H-loss channel forming HOCO⁻ in DEA to gaseous HCOOH, parent molecule: formic acid; PBE0-D3(BJ)//ωB97X-D3(BJ) (remark: not checked against measurements); thermochemical threshold at 0 K: 2.83 eV
electron-attachment-induced cleavage of vapor-phase MnCl(CO)4 into neutral Mn(CO)4 and the atomic chlorine anion; r2SCAN-D4//ωB97X-D3(BJ) (remark: not checked against measurements; a ground state's spin is unsure); thermochemical threshold at 0 K: 0.23 eV
H-loss channel forming SeBr⁻ in DEA to gaseous SeHBr; B2GP-PLYP-D3(BJ)//ωB97X-D3(BJ) (remark: not checked against measurements); thermochemical threshold at 0 K: 0.49 eV
gas-phase dissociative electron attachment e⁻ + Te(NMe2)2 → Te(NMe2) + NMe2⁻; ωB97M-V//ωB97X-D3(BJ) (remark: not checked against measurements); thermochemical threshold at 0 K: 1.26 eV
dissociative electron ionisation of an isolated Te(SiH3)Cl molecule giving neutral Te(SiH3), Cl⁺ and 2 outgoing electrons; CCSD(T)//ωB97X-D3(BJ) (remark: not checked against measurements); thermochemical threshold at 0 K: 15.37 eV
I-loss channel forming CF3⁻ in DEA to gaseous CF3I; r2SCAN-D4//ωB97X-D3(BJ) (remark: not checked against measurements); thermochemical threshold at 0 K: 0.68 eV
dipolar dissociation (DD) channel e⁻ + CF3CH=CHCF3 → H⁻ + [CF3CHCCF3]⁺ + e⁻ (gas phase), parent molecule: (E)-1,1,1,4,4,4-hexafluoro-2-butene; r2SCAN-D4//ωB97X-D3(BJ) (remark: not checked against measurements); thermochemical threshold at 0 K: 13.71 eV
gas-phase ion-pair formation e⁻ + NHtBu → tBu⁺ + NH⁻ + e⁻, parent molecule: tert-butylaminyl radical; r2SCAN-D4//ωB97X-D3(BJ) (remark: not checked against measurements); thermochemical threshold at 0 K: 9.59 eV